A 2D slab of ordered GeSe0.5Te0.5 (-2% in-plane uniaxial strain perpendicular to the shortest lattice vector) was studied in GLLB-SC, where its hole conductivity effective mass (directional harmonic mean) equals 0.152 m0.
HfV2O7 in Pa-3 (+2.4% biaxial strain in the (111) plane, other dimensions held) was studied in PBEsol, where its energy difference ΔE with respect to the unstrained lattice equals 11.55 meV atom⁻¹ and its avg. in-plane stress (+ = tension) equals 4.783 GPa.
Pb5ZrMn4O15 in Pmm2 was studied in PBE+U, where its largest local spin magnetic moment μ_spin equals 3.330 Bohr magnetons.
Within r2SCAN, tantalum arsenide in No. 109 is found to have an atomic volume of 17 Å3/atom.
Within r2SCAN, MnPdF4 in I4/mcm is found to have a net magnetization of 0.0 μB/atom.
GeSiN2O in No. 4 was studied in LDA+U, where its me* equals 0.44 m0.
TiMoS4 in P-6m2 (-1.5% biaxial strain in the (0001) plane) was studied in r2SCAN+D3(BJ) (remark: doubtful), where its DOS near EF (about ±0.2 eV) equals 0.127 states/eV per atom.
Within mBJ, sodium perrhenate in No. 88 (remark: doubtful) is found to have a hole conductivity effective mass (directional harmonic mean) of 5.210 m0.